Q: What does r²SCAN+rVV10 with independent particles and HSE06's gap, at long wavelengths give for MgAl₂Te₄ (space group R-3m)?
A: The zero-frequency birefringence at the independent-particle level is 0.142 and the n(0) (IPA) is 2.66.

Q: What does r²SCAN+rVV10 give for thallium antimony disulfide (TlSbS₂) (space group R-3m)?
A: The ρ is 6.36 g/cm³, the decomposition energy (negative if stable) is 45 meV/atom and the cohesive energy is 3.20 eV per atom.
When TlSbS2 (weissbergite, P-1) is measured, the density is 5.79 g/cm³.

Task: estimate the r²SCAN+rVV10 result for ordered BeTe₀.₆Se₀.₄ (space group I-4m2).
Answer: magnetic moment 0.00 Bohr magnetons per atom

Q: What does r2SCAN give for calcite-type scandium orthoborate (space group R-3c) (remark: without LO-TO splitting)?
A: The maximum zone-center phonon frequency (no LO-TO splitting) is 1235 1/cm.

Q: What does r2SCAN give for LiHg(BF₄)F₂ (space group P1)?
A: The average volume per atom is 13.9 Å³ per atom.

Q: What does PBEsol, with the gap widened to HSE06's give for 6H-plumbous iodide?
A: The electronic part of the relative permittivity after widening the bandgap to that of HSE06 is 5.7 and the static dielectric constant with the band gap corrected to the HSE06 value is 17.6.

Task: estimate the r2SCAN result for YTh₅C₄ (space group P-3m1) (non-spin-polarized).
Answer: calculated energy band gap 0.00 eV

Q: What does r2SCAN give for Sr2Mn2SbAsF2 (space group P4mm)?
A: The highest magnetic moment on any atom is 3.98 μB, the volume magnetization μ0M is 0.00 T and the energetic preference for ferromagnetism over the lowest-lying alternative ordering is -398 meV per magnetic atom.